Computed values

Task: estimate the DFT (r2SCAN) result for PdPt12In3 (P4/mmm).
Answer: DOS at E_F with SOC 0.81 per eV per atom

Q: What does DFT (r2SCAN) give for Nb8Ir (I4/mmm)?
A: The DOS at E_F with SOC is 0.79 per eV per atom and the cohesive energy per atom with spin-orbit coupling (SOC) is 6.56 eV/atom.

Q: What does DFT (r2SCAN) give for Y3Pt4Al2 (C2/m)?
A: The DOS at E_F with SOC is 0.50 per eV per atom and the cohesive energy per atom with spin-orbit coupling (SOC) is 5.66 eV/atom.

Task: estimate the r²SCAN+rVV10 result for Sr2Ca4Bi3F2 (I4/mmm).
Answer: DOS at E_F with SOC 0.50 per eV per atom

Q: What does DFT (r2SCAN) give for Pt2AgZn6 (C2/m)?
A: The DOS at E_F with SOC is 0.29 per eV per atom.

Task: estimate the DFT (r2SCAN) result for Hf3As2 (Pnma).
Answer: DOS at E_F with SOC 0.42 per eV per atom

Task: estimate the DFT (r2SCAN) result for La5Sn3O (I4/mcm).
Answer: DOS at E_F with SOC 0.47 per eV per atom

Task: estimate the DFT (r2SCAN) result for Ni4GaSb12 (Im-3).
Answer: DOS at E_F with SOC 0.55 per eV per atom

Q: What does r²SCAN+rVV10 give for La2GaBi (Cmcm)?
A: The DOS at E_F with SOC is 0.44 per eV per atom.

Q: What does DFT (r2SCAN) give for Hf2Cu2Al3 (Cmcm)?
A: The DOS at E_F with SOC is 0.43 per eV per atom and the cohesive energy per atom with spin-orbit coupling (SOC) is 4.72 eV/atom.

Q: What does DFT (r2SCAN) give for Sr3AuSi2 (Pnma)?
A: The DOS at E_F with SOC is 0.50 per eV per atom.

Q: What does DFT (r2SCAN) give for SrPt2O4 (I41/a)?
A: The DOS at E_F with SOC is 0.45 per eV per atom.

Task: estimate the DFT (r2SCAN) result for Sc3RhIr2 (P-3m1).
Answer: DOS at E_F with SOC 0.25 per eV per atom and cohesive energy per atom with spin-orbit coupling (SOC) 6.11 eV/atom

Task: estimate the DFT (r2SCAN) result for Ta4Nb3Au2 (C2/m).
Answer: DOS at E_F with SOC 0.86 per eV per atom

Task: estimate the DFT (r2SCAN) result for Hf5PdSb3 (P63/mcm).
Answer: DOS at E_F with SOC 0.59 per eV per atom

Task: estimate the r²SCAN+rVV10 result for AgBiSn2Te4 (P2/m).
Answer: DOS at E_F with SOC 0.19 per eV per atom

Q: What does DFT (r2SCAN) give for Tl3SbO7 (Cmcm)?
A: The DOS at E_F with SOC is 0.03 per eV per atom.

Task: estimate the DFT (r2SCAN) result for Sr2Au4Zn3Ge (P-4m2).
Answer: DOS at E_F with SOC 0.32 per eV per atom

Task: estimate the DFT (r2SCAN) result for Sr2AuSn3 (Fmmm).
Answer: DOS at E_F with SOC 0.22 per eV per atom

Task: estimate the DFT (r2SCAN) result for Y2Pt3GaSi4 (P-4m2).
Answer: DOS at E_F with SOC 0.29 per eV per atom

Task: estimate the r²SCAN+rVV10 result for AuSn4Te2Se (P2/m).
Answer: DOS at E_F with SOC 0.30 per eV per atom

Q: What does DFT (r2SCAN) give for NiPt6Cu2 (Fmmm)?
A: The DOS at E_F with SOC is 0.86 per eV per atom and the cohesive energy per atom with spin-orbit coupling (SOC) is 4.91 eV/atom.

Q: What does DFT (r2SCAN) give for ScMgAgSn (Pmmm)?
A: The DOS at E_F with SOC is 0.41 per eV per atom.

Q: What does DFT (r2SCAN) give for Ta4MnNi (I422)?
A: The DOS at E_F with SOC is 0.79 per eV per atom and the cohesive energy per atom with spin-orbit coupling (SOC) is 6.41 eV/atom.

Q: What does DFT (r2SCAN) give for TiPdPt4 (Cmmm)?
A: The DOS at E_F with SOC is 0.68 per eV per atom.

Task: estimate the DFT (r2SCAN) result for Ba8Pd2PtIn (P2/m).
Answer: DOS at E_F with SOC 0.59 per eV per atom

Task: estimate the DFT (r2SCAN) result for Sr2NiPt (Amm2).
Answer: DOS at E_F with SOC 0.47 per eV per atom

Task: estimate the DFT (r2SCAN) result for TiNiIrGa (I-4m2).
Answer: DOS at E_F with SOC 0.20 per eV per atom

Q: What does DFT (r2SCAN) give for NiPt (Pmc21)?
A: The DOS at E_F with SOC is 1.09 per eV per atom and the cohesive energy per atom with spin-orbit coupling (SOC) is 4.94 eV/atom.

Q: What does DFT (r2SCAN) give for TaBe12 (I4/mmm)?
A: The DOS at E_F with SOC is 0.19 per eV per atom and the cohesive energy per atom with spin-orbit coupling (SOC) is 4.24 eV/atom.

Q: What does DFT (r2SCAN) give for TiMn2Pt3 (Cmmm)?
A: The DOS at E_F with SOC is 0.47 per eV per atom and the cohesive energy per atom with spin-orbit coupling (SOC) is 5.23 eV/atom.

Task: estimate the DFT (r2SCAN) result for Tb5Tl3 (P63/mcm).
Answer: DOS at E_F with SOC 1.07 per eV per atom